DFT results

compound; symmetry; case; method; result
FeOCl-type ScOCl; Pmmn; -; HSE06; magnetic moment 0.0 Bohr magnetons per atom
tetragonal AgBa2S2I2; I4/mmm; -; r2SCAN+rVV10; "calculated density 5.27 g/cc; energy above the convex hull of competing phases -31 meV atom⁻¹; E_coh 4.06 eV atom⁻¹; N(EF) 0.11 per eV per atom"
wurtzite-derived MoZn3N4; -; temperature: 300; Boltzmann equation in r2SCAN; "Tr(κL)/3 (r2SCAN, T = 300 K) 32.3 W/m·K; lowest principal lattice thermal conductivity at 300 K from the phonon Boltzmann equation with r2SCAN force constants 29.56 W/m·K; lattice thermal conductivity anisotropy ratio κ_max/κ_min at 300 K (BTE, r2SCAN) 1.20; mean relative phonon linewidth at 300 K (BTE, r2SCAN) 1.1 %; fraction of the phonon thermal conductivity carried by interband tunneling at 300 K (r2SCAN BTE) 1 %"
SrB2Se2S2; Cc; -; HSE06; theoretical minimum direct energy gap 3.00 eV
hexagonal Pt2CaNaP2; P-6m2; wavelength: 633, thickness: 10; PBEsol, from the optical spectrum; Drude plasma frequency 5.74 eV
LuCo(BO3)2; R-3; -; DD-r2SCANH with spin-orbit coupling; theoretical bandgap 5.3 eV
Cs3TlCl4; Pm-3m; -; r2SCAN; magnetic moment 0.0 Bohr magnetons per atom
CsClO4; Pnma; -; HSE06; theoretical bandgap 7.7 eV